crystal	symmetry	case	method	result
orthorhombic Sr₂CuNi₃As₄	C222, orthorhombic	-	SevenNet-l3i5 (machine-learned potential)	largest normal-mode wavenumber at the simulation cell's Brillouin-zone center 191.4 cm-1; enthalpy of mixing ΔH_mix from the I4/mmm end members SrNi₂As₂ and SrCu₂As₂ 6.172 meV/atom
rhombohedral Sb₂S₃	R3̄m, rhombohedral	2D sheet, 2 ML	r2SCAN+D3(BJ)	electron affinity 5.03 eV
rhombohedral MgZnGe₂O₆	R3, rhombohedral	-	MACE-MPA-0 (machine-learned potential)	cell volume per atom 10.2 A^3/atom
Ga2TeSe	P3m1	-	PET-OMat-S+D3(BJ) (machine-learned potential)	minimum optical phonon frequency ω_min at the Γ point (imaginary modes negative) 20.00 cm-1
MgCd2ZnTe4	Cm	(010) surface, 4.6 Å film	PBE	⟨dNN⟩ 2.693 Å; slab thickness d between the centres of the outermost atoms 3.068 Å; shortest interatomic distance 2.592 Å
CaHg	Cmmm	In substituting for Hg, under +1% of biaxial strain in the (110) plane, 1 in 16	vdW-DF-cx	DOS near EF (about ±0.4 eV) 0.589 states/eV per atom
Nb2AsP	Imm2	-	PET-OMat-S (machine-learned potential)	cell volume per atom 17.0 A^3/atom
LuNi2B2C	I4/mmm	Fe substituting for Ni, 25% Fe	WC	DOS near EF (about ±0.4 eV) 0.282 states/eV per atom